Calculated properties

Formula; Space group; System; lab value; Theory; Remark; Result
CoAgAl; I4mm, no. 107; +1.6% uniaxial strain along [001], other dimensions held; -; RPBE; -; mean Fermi velocity 4.298 10⁵ m/s
L10 MnPd; P4/mmm; -; MnPd (CuAuI type, P4/mmm): ordered moment 4.4 μB (for Mn, 298 K, neutron diffraction); r²SCAN; not the ground state; "mean Fermi velocity 8.030 10⁵ m/s; spin polarisation near the Fermi level -15.13 %; largest spin moment on one atom 4.152 μB"